First-principles data

We ran DFT-r2SCAN on aluminum grain boundary diffusion in fcc rhodium at the Σ9 (221)[1-10] symmetric tilt GB (remark: this method missed its lab check) and found that its migration barrier of the Al_Rh–V_Rh complex in the [1-10] direction is 0.92 eV, its migration barrier of the Al_Rh–V_Rh complex in the [11-4] direction is 0.99 eV, its E_m(Al_i) along [1-10], interstitial or interstitialcy is 0.76 eV and its E_m(Al_i) along [11-4], interstitial or interstitialcy is 2.14 eV.